compound	space group	theory	formation energy [eV per atom]
Ta2Zr2LiC3O2	P2/m	DFT-r2SCAN	-1.65
Sn2ThBa2P4	P-3m1	r2SCAN+rVV10	-1.04
Bi6LaSbS12	P21/m	r2SCAN+rVV10	-0.69
BaN4	I41/amd	r2SCAN+rVV10	-0.32
KCr20S32	P2/m	DFT-r2SCAN	-1.02
CrVB3	Cmcm	DFT-r2SCAN	-0.58
Co5Th8Si9	Amm2	DFT-r2SCAN	-0.63
ordered ScSe0.5S0.5	R-3m	DFT (LDA)	-1.95